Simulation summary

Q: What does DFT-PBE give for Ca4Ga2Mn2O11 (space group P4/mmm, #123) (remark: not the ground state)?
A: The formation energy is -2.19 eV per atom.

Q: What does DFT-PBEsol give for Ge2AlTaO6 (space group Fm-3m)?
A: The formation energy is -2.03 eV per atom.

Task: estimate the DFT-PBEsol result for PbPS3 (space group P21/c, #14).
Answer: formation energy -0.46 eV per atom

Task: estimate the DFT-PBE result for Nb2O5 (space group I4/mmm, #139).
Answer: formation energy -2.51 eV per atom
As measured, Nb2O5 (monoclinic) has a formation enthalpy of -1897 kJ/mol (298 K).